Calculated properties

* non-crystalline Ga2O3, O atom (bonded to 3 Ga; 3.37 Å from the defect) at interstitial H (charge +1; as a hydroxyl; nearest metals Ga at 2.4 Å, Ga at 2.5 Å, Ga at 2.6 Å, Ga at 2.7 Å and Ga at 3.2 Å): HSE06 on r²SCAN geometries (remark: such values missed their lab check; a learned potential made the glass) ¹⁷O quadrupole coupling C_Q (eQV_zz/h) 5.95 MHz
* gas-phase reaction Hf(NMe2)3(OH) → Hf(NMe2)3 + OH: ωB97M(2)//PBE0-D3(BJ) (remark: not checked against measurements) BDE at 298 K 556.0 kJ/mol
* amorphous In-Ga-Zn-O (In:Ga:Zn = 1:1:4), Zn atom (bonded to 4 O; 2.47 Å from the defect) at interstitial H (charge +1; as a hydroxyl; nearest metals Zn at 2.3 Å, Zn at 2.4 Å, Zn at 2.5 Å, Zn at 2.6 Å and In at 2.7 Å): LAK on r²SCAN geometries (remark: such values missed their lab check; a learned potential made the glass) zinc-67 quadrupolar coupling C_Q -18.0 MHz
* the reaction CH3N* → CH2N* + H* on Si-terminated Mo3Si(110): r²SCAN+rVV10//rev-vdW-DF2 (remark: not checked against measurements) energy of reaction with all species adsorbed separately 0.52 eV
* amorphous Si3N4 with 4.3 NH2 and 4.3 NH per nm², reaction [C5H7O2]* + Hf(OiPr)4 → OiPr* + [C5H7O2]Hf(OiPr)3 (Hf(OiPr)4 = tetraisopropoxohafnium) at a full inhibitor layer of acetylacetone (enol) (bound by Hacac + NH2* → C5H7O2* + NH3; 3.4 per nm²), 1.16 nm² cell: rev-vdW-DF2//r²SCAN+rVV10 (remark: not checked against measurements; from a constrained structure, not a true saddle; its edge-sharing tetrahedra may be unusually reactive; one patch of a glass that a learned potential made; the slab has a lower form) ΔE‡ relative to the separated reactants 4.54 eV
* a-Al2O3 with a surface OH coverage of 7.2 per nm², reaction Mo(C6H6)2 → Mo(C6H6)* + C6H6, supercell area 1.11 nm², p_gas = 10 Pa: transition-state theory on r²SCAN+rVV10 (remark: this method missed its lab check on sticking probabilities; a higher saddle may lie on the way; a lower path may exist; a structure isn't fully relaxed; an upper limit; one patch of a glass that a learned potential made; other bonds change too; the slab has a lower form) log10(r_net / s⁻¹) per site at 150 °C, competing reactions neglected -10.3, log10(r_net / s⁻¹) per site at 250 °C, competing reactions neglected -8.2, log10(r_net / s⁻¹) per site at 350 °C, competing reactions neglected -6.7, log10(r_net / s⁻¹) per site at 450 °C, competing reactions neglected -5.6
* added Bi atom in a-Si3N4, charge: +1, configurational average over supercells: DD-PBE0 on r²SCAN geometries (remark: not checked against measurements; a learned potential made the glass; the guest binds to a flaw of the glass in some cells; a lower path may be missing) effective migration barrier over 10 Å, measured from the lowest site 5.50 eV
* zinc-blende GaAs (space group F-43m), interstitial Ir, net spin 1 μB at charge +2 and 2 μB at charge +1: DD-r²SCAN (remark: the spin is unsure) ΔQ (+2/+1) 1.97 amu^½ Å, maximum atomic displacement between charge states +2 and +1 0.07 Å
* HfO2/SiO2 on Si(110), mean line of the regular Si atoms inside the Si in a stack: HSE06 ΔSCF (remark: one small model of the interface) XPS binding energy of Si 2p with respect to the silicon valence band edge, calibrated to a single experimental line 99.12 eV
* RuAl (space group Pm-3m), step along [001] on the (110) surface, unreconstructed, one layer high, from the vicinal (430) surface with terraces 14.7 Å wide, lowest-energy edge termination in PBEsol at midway chemical potentials, whose least coordinated atom is Al with 8 neighbours, with 0.5 more Al atoms per period than the crystal and its terraces would have: LDA on rescaled PBEsol geometries (remark: the same calculation in r2SCAN+rVV10 missed its lab check; the unreconstructed terrace may be unstable against steps) step formation energy per period at chemical potentials midway between the elemental limits -361 meV, step line energy at the midpoint of the chemical potential range bounded by the pure elements -121.9 meV/Å, E_step per period (Ru-rich, μ_Ru = μ of pure Ru) -47 meV, E_step per period (Al-rich, μ_Al = μ of pure Al) -675 meV
* Be-substituted wurtzite ZnO (16.7% cation-site substitution), fully relaxed, single Zn40Be8O48 SQS: LDA (remark: not checked against measurements) longitudinal acoustic velocity along c (open circuit) 6.96 km s⁻¹
* low-k organosilicate glass (SiCOH) with a 2:3 CH3:Si ratio (Si27C18O45H54 supercell), reaction Si-O + H2S → Si-SH + H-O of one molecule with one Si-O bond, one 1.64 Å bond chosen for a low-energy final state, first coordination shell 3 O + 1 C around the attacked Si and 2 Si around the leaving O, whose bond angle is 134°: transition-state theory on r²SCAN+rVV10 (remark: not checked against measurements; the glass is a bond-switching model; may be several orders of magnitude too high; rough, as the saddle's unstable mode wasn't resolved; no tunnelling or back reaction) log₁₀ of the elementary-step rate constant in s⁻¹ once the molecule has reached the bond, at 25 °C -22.7